formula & symmetry & system & theory & average outward displacement of the defect's nearest neighbors [Å] & maximum host-atom displacement [Å] \\
\hline
Ga$_{2}$Te$_{5}$ & C2/m, no. 12 & neutral missing Ga atom (VGa), 35-site supercell & r2SCAN+D3(BJ) & -0.400 & 1.349 \\
SnNiPtSc & F-43m, no. 216 & neutral Ni-on-Sn antisite defect (NiSn), 32-site supercell & r2SCAN meta-GGA & -0.125 & 0.524 \\
ordered PbS$_{0.125}$Se$_{0.75}$Te$_{0.125}$ & Cmmm, no. 65 & neutral missing Se atom (VSe) (site 2 of 2), 32-site supercell & r2SCAN meta-GGA & -0.073 & 0.248 \\
K2NaGaI4 & P2/m & neutral Ga-on-I antisite (next to 2 Ga, 3 K and 1 Na), 32-atom cell & HSE06 hybrid DFT & -0.096 & 0.525 \\
MoCs$_{2}$F$_{6}$ & P-3m1, no. 164 & neutral missing Cs atom (VCs), 27-site supercell & r2SCAN meta-GGA & 0.049 & 0.138 \\
TlYSeTe & P-6m2, no. 187 & neutral missing Se atom (VSe), 32-site supercell & HSE06 hybrid DFT & 0.050 & 0.240 \\
Ca2Pd4ZnSb3 & P-4m2 & neutral Pd vacancy (site 1 of 3), 30-atom cell & r2SCAN meta-GGA & -0.112 & 0.122 \\
La$_{4}$As$_{3}$Se & P2/c, no. 13 & neutral missing La atom (VLa) (next to 4 As and 2 Se), 32-site supercell & r2SCAN meta-GGA & 0.069 & 0.088 \\
Ba$_{6}$Na$_{16}$N & Im-3m, no. 229 & neutral missing Ba atom (VBa), 46-site supercell & r2SCAN meta-GGA & 0.419 & 0.419 \\
FeMn$_{2}$Sr$_{3}$O$_{9}$ & P3m1, no. 156 & neutral Mn-on-Sr antisite defect (MnSr) (site 3 of 3), 45-site supercell & r2SCAN meta-GGA & -0.112 & 0.581 \\
InGa4Al2As7 & R3m & neutral Al-on-Ga antisite (site 4 of 4), 42-atom cell & r2SCAN meta-GGA & -0.001 & 0.004 \\
Rh$_{3}$La$_{2}$MgGe$_{4}$ & P-4m2, no. 115 & neutral Rh-on-Ge antisite defect (RhGe) (site 1 of 3), 30-site supercell & r2SCAN meta-GGA & 0.074 & 0.193 \\
GaPdY$_{2}$ & P2$_{1}$/m, no. 11 & neutral missing Pd atom (VPd), 32-site supercell & r2SCAN meta-GGA & 0.028 & 0.117 \\
AlK$_{2}$H$_{5}$ & P4/mmm, no. 123 & neutral missing H atom (VH) (1-fold site), 32-site supercell & HSE06 hybrid DFT & 0.009 & 0.052 \\
CdSiP$_{2}$ chalcopyrite & - & neutral P-on-Si antisite defect (PSi), 40-site supercell & r2SCAN meta-GGA & 0.026 & 0.027 \\
Pd$_{9}$TiY$_{2}$ & P4/mmm, no. 123 & neutral Pd-on-Y antisite defect (PdY), 24-site supercell & r2SCAN meta-GGA & -0.038 & 0.112 \\
CrPt6Au & P4/mmm & neutral Cr-on-Pt antisite (next to 4 Cr and 8 Pt), 32-atom cell & r2SCAN meta-GGA & -0.024 & 0.066 \\
AgAu3Cu2Sn2 & Pm & neutral Au-on-Cu antisite (next to 2 Ag, 3 Au, 2 Cu and 3 Sn), 32-atom cell & r2SCAN meta-GGA & 0.084 & 0.223 \\
Zr$_{3}$Hf$_{2}$YN$_{6}$ & P-1, no. 2 & neutral missing Zr atom (VZr) (site 2 of 2), 36-site supercell & r2SCAN meta-GGA & 0.096 & 0.163 \\
Y3Co7Ni2 & C2/m & neutral Co vacancy (6-fold site), 36-atom cell & r2SCAN meta-GGA & 0.047 & 0.088 \\
ordered InTe$_{0.125}$S$_{0.25}$Se$_{0.625}$ & P3m1, no. 156 & neutral missing Se atom (VSe) (site 5 of 5), 48-site supercell & r2SCAN+D3(BJ) & -0.427 & 0.427 \\
CuTi$_{5}$Sb$_{2}$ & C2/c, no. 15 & neutral Sb-on-Cu antisite defect (SbCu), 32-site supercell & r2SCAN meta-GGA & 0.083 & 0.093 \\
Ga$_{4}$Pt$_{6}$Sr & P-6m2, no. 187 & neutral missing Ga atom (VGa) (9-fold site), 33-site supercell & r2SCAN meta-GGA & -0.126 & 0.190 \\
AlIrMn$_{2}$ & F-43m, no. 216 & neutral Mn-on-Ir antisite defect (MnIr), 32-site supercell & r2SCAN meta-GGA & 0.001 & 0.010 \\